Calculations on the (101) face of In2MgSe4 (I-42m) (film thickness 10.3 Å) with HSE12 yield an electron affinity χ of 4.37 eV.

Calculations on the (110) face of TaLaO4 (Cmc21) (film thickness 3.8 Å) with HSE06 yield an electron affinity χ of 1.30 eV.

Calculations on the (010) face of BiAl2SbO8 (Cmmm) (film thickness 9.8 Å) with r2SCAN yield an electron affinity χ of 6.69 eV.

Calculations on the (100) face of SnPb2SSe2 (Imm2) (film thickness 8.5 Å) with MS-PBEl yield an electron affinity χ of 3.34 eV.